Simulation summary

| compound | symmetry | method | static dielectric constant |
|---|---|---|---|
| Ag2BeSnS4 | I-4 | DFT-r2SCAN | 9.5 |
| monoclinic Ca3MgSi2O8 (tricalcium magnesium disilicate) | P21/c, No. 14 | DFT-r2SCAN | 15.9 |
| monoclinic Zn4V2O9 | P21, No. 4 | DFT-r2SCAN | 12.8 |
| rhombohedral AlGeSe | R-3m, No. 166 | r2SCAN and r2SCAN+rVV10 | 9.2 |